| compound | symmetry | functional | static dielectric constant | experiment |
|---|---|---|---|---|
| SrGaTaO5 | C2/c | r2SCAN meta-GGA | 23 | - |
| Al10Si2O19 | Pm | r2SCAN meta-GGA | 6 | - |
| AsOF | Cc | r²SCAN and r²SCAN+rVV10 | 5 | - |
| Sb2SeS2 | R-3m | r²SCAN and r²SCAN+rVV10 | 194 | - |
| Na₄NpO₄(OH)₃·2H₂O | P-1 | r2SCAN meta-GGA | 6 | - |
| Mg₂SeS | P-4m2 | r2SCAN meta-GGA | 6 | - |
| MoBiO₄ | Pnc2 | r²SCAN+U and HSE06 | 62 | - |
| WGd₂O₆ | P2₁2₁2₁ | r²SCAN and HSE06 | 19 | - |
| Na3SbS4 | I-43m | r2SCAN meta-GGA | 15 | - |
| BaHgGeSe4 | Ama2 | r²SCAN and r²SCAN+rVV10 | 13 | - |
| Au2O3 | Fdd2 | r2SCAN meta-GGA | 9 | - |
| HfMgBi₂O₆ | R3 | r2SCAN meta-GGA | 36 | - |
| CsYHgSe3 | Cmcm | r²SCAN and r²SCAN+rVV10 | 13 | - |
| barium hydroxide bromide (Ba(OH)Br) | Pnma | r2SCAN meta-GGA | 9 | - |
| Li3TaO4 | C2/m | r2SCAN meta-GGA | 36 | - |
| wurtzite AlAs | P63mc | r2SCAN meta-GGA | 10 | AlAs (zincblende, F-43m): static permittivity = 10.1 (298 K) |